Simulation summary

## La2ZrTiO7 (Cmc21)
DFT (LDA) results
remark: doubtful
hole effective mass (harmonic mean over directions): 3.925 m0

## rhombohedral In₂B₂N₃As (R3m, no. 160), pressure: 1 GPa
DFT (LDA) results
D(E) averaged from about 0.2 eV below to about 0.2 eV above E_F: 0.187 states/eV per atom

## orthorhombic TaW₂TiSi₄ (Pmm2, no. 25)
DFT-PBE results
D(E) averaged from about 0.2 eV below to about 0.2 eV above E_F: 0.446 states/eV per atom

## YGaAl2N4 (P3m1)
revPBE results
hole effective mass (harmonic mean over directions): 0.868 m0

## hexagonal YAgO₂ (P6₃/mmc, no. 194), biaxially strained by -1.5% in the (112̄0) plane, cell otherwise fixed
HSE06@PBE results
computed direct band gap: 4.306 eV

## Fe5Ni3 (Cmmm)
DFT (LDA) results
remark: doubtful
E_form: -0.01 eV/atom

## rhombohedral Ru₄Ge₃Si (R3, no. 146)
DFT-PBEsol results
remark: doubtful: the gap is so narrow that the bands may be crossed or inverted
computed direct band gap: 0.261 eV

## monoclinic GeCSe₄ (Cc, no. 9)
MACE-MPA-0 (machine-learned potential) results
remark: without LO-TO splitting
top zone-centre optical mode: 477 cm^-1

## tetragonal Si₂As₂O (I4/mmm, no. 139)
DFT-PBE results
computed band gap: 0.00 eV

## ScIn3Al2N6 (P3m1), +1.5% uniaxial strain along [0001]
DFT-PBEsol results
strain-induced change in total energy: 1.927 meV per atom
axial stress under uniaxial loading (tensile positive): 3.171 GPa

## orthorhombic NiPdPtFe (Pmmm, no. 47), +2% strain along [010], no Poisson relaxation
DFT-PBE results
net spin moment: 1.19 μB/atom

## ZnSiS₃, sheet
PET-OMat-S (machine-learned potential) results
remark: doubtful: it includes the strain energy of another functional's geometry
E_form: -0.39 eV/atom

## hexagonal MgLi₇ (P6̄m2, no. 187)
DFT-PBEsol results
remark: doubtful: the k-mesh, or the interpolation on it, may be too coarse
volume per atom: 20.1 Å³/atom

## rhombohedral Ta₂LiKO₆ (R3m, no. 160)
DFT-HSE06 results
computed direct band gap: 3.320 eV

## tetragonal MnLaSi (P4/nmm, no. 129), magnetic moments reversed on every other (001) plane
DFT (LDA) results
net spin moment: 0.00 μB/atom
expt.: MnLaSi (PbFCl type, P4/nmm): saturation moment per atom 0.08 μB

## Ta2O5 (I4/mmm), at 5 GPa
HSE06@PBE results
computed band gap: 3.55 eV
expt.: Ta2O5 (phase not stated) at ambient pressure: band gap 3.9 eV